First-principles data

With r2SCAN on HSE06 geometries, we obtain for the Fe–Be complex (Fe(Ga)–Beᵢ) in wurtzite gallium(III) nitride [P6₃mc, No. 186] (charge +1, spin 2, about Cs symmetry, nucleus: Ga with 4 N at 1.92 to 1.96 Å, 3.15 Å from the atom with the most spin, mean of 2 alike) a nuclear quadrupole coupling constant (NQCC) of gallium-69 of 6.69 MHz and a net unpaired spin inside the atomic Voronoi polyhedron of 0.010 electrons.